| compound | space group | system | method | remark | net spin magnetization integrated over the cell [μB] | largest atomic spin magnetic moment [μB] |
|---|---|---|---|---|---|---|
| AgCuF6 | R-3 | Au substituting for Cu, 1 in 4 | PBEsol+U | - | 1.997 | 0.922 |
| KH | No. 225 | neutral vacant hydrogen site (Va_H), supercell of 32 atoms | DFT (r2SCAN) | - | 1 | 0.014 |
| Ga2In3Sc3N8 | No. 8 | neutral vacant gallium site (Va_Ga) (5-fold site), supercell of 48 atoms | DFT (PBEsol) | doubtful: the moment doesn't fit the electron count, so bands are partly filled on this k-mesh | 1.6 | 0.176 |
| Pt3VTe8 | No. 164 | neutral vacant platinum site (Va_Pt) (site 2 of 2), supercell of 36 atoms | HSE06+D3(BJ) | - | 5.473 | 2.138 |
| La2YScO6 | R3 | Ti substituting for La (site 2 of 2), 1 in 6 | optPBE-vdW | - | 1 | 0.743 |
| Li2O | No. 225 | germanium-on-oxygen substitution (Ge_O), 1 of 16 replaced | HLE16 | - | 2 | 0.787 |
| trirutile VTa2O6 | - | hafnium-on-vanadium substitution (Hf_V), 1 of 4 replaced | r2SCAN+rVV10 | not the ground state | 11 | 2.212 |
| beta-indium monoselenide | - | rhenium replacing selenium, doped with 25% rhenium | rVV10 | doubtful | 0.348 | 0.069 |